Within PBE, AlB2-type TiB₂ is found to have a D(E) averaged from about 0.4 eV below to about 0.4 eV above EF of 0.135 states/eV per atom.
Within PBE, neutral interstitial nitrogen in C54-TiSi₂ (36-atom simulation cell, -3% equibiaxial strain parallel to (010)) is found to have a D(E) averaged from about 0.4 eV below to about 0.4 eV above EF of 0.339 states/eV per atom.
A neutral copper vacancy in thorium copper hydride ThCu₂H₂ (P6/mmm, no. 191) (30 atoms/cell) was studied in r2SCAN, where its D(E) averaged from about 0.4 eV below to about 0.4 eV above EF equals 0.416 states/eV per atom.
Within PBE, RuCoIrNiSi₈ (P2/m, no. 10) is found to have a D(E) averaged from about 0.4 eV below to about 0.4 eV above EF of 0.354 states/eV per atom.
Within LDA, AgAu₁₁In₂Sn₂ intermetallic (I4/mmm, no. 139) (remark: doubtful) is found to have a D(E) averaged from about 0.4 eV below to about 0.4 eV above EF of 0.321 states/eV per atom.
Arsenic on the antimony site in Ga₃SbS₄ (I4/mmm, no. 139) (sublattice concentration 1/4) was studied in PBE, where its D(E) averaged from about 0.4 eV below to about 0.4 eV above EF equals 0.381 states/eV per atom.
Within MS2, TaSi4C5 (P3m1) is found to have a D(E) averaged from about 0.4 eV below to about 0.4 eV above EF of 0.208 states/eV per atom.
Within PBE, Pt2HgSe3 (P-3m1) is found to have a D(E) averaged from about 0.4 eV below to about 0.4 eV above EF of 0.184 states/eV per atom.
Within PBEsol+SOC, Hf₄C₃N (Pm-3m, no. 221) is found to have a D(E) averaged from about 0.4 eV below to about 0.4 eV above EF of 0.185 states/eV per atom.
bcc Ag was studied in LDA (remark: doubtful), where its D(E) averaged from about 0.4 eV below to about 0.4 eV above EF equals 0.260 states/eV per atom.
Neutral interstitial hydrogen in tungsten boride W₂B (I4/mcm, no. 140) (24 atoms/cell) was studied in r²SCAN+SOC, where its D(E) averaged from about 0.4 eV below to about 0.4 eV above EF equals 0.466 states/eV per atom.
Within PBE, a neutral niobium vacancy in hafnium zirconium niobium nitride HfZrNbN₃ (Imm2, no. 44) (30 atoms/cell) is found to have a D(E) averaged from about 0.4 eV below to about 0.4 eV above EF of 0.293 states/eV per atom.